According to PBE, GaP (gallium monophosphide) (P-6m2) has a crystallographic density D_x of 4.698 g/cc, a mean NN distance of 2.615 Å, a lattice parameter along the a axis of 3.596 Å, a c of 3.178 Å and a d_min(Ga–any atom) of 2.615 Å. In the lab, GaP (cubic -43m, F-43m) shows a density of 4130 kg/m³.